Computed values

NiCu$_2$ (space group I4/mmm, no. 139)
functional: optB88-vdW
calculated bandgap energy: 0.00 eV

In2Ga2AsSb3 (space group Pmm2), +2% biaxial strain in the (100) plane, other dimensions held
functional: SG4
calculated bandgap energy: 0.00 eV

LiAgIn$_2$Te$_4$ (space group I$\bar{4}$, no. 82)
functional: PBEsol
calculated bandgap energy: 0.81 eV

InSbGeTe$_4$ (space group R3m, no. 160), biaxially strained by -2% in the (0001) plane
functional: HSE06
calculated bandgap energy: 0.28 eV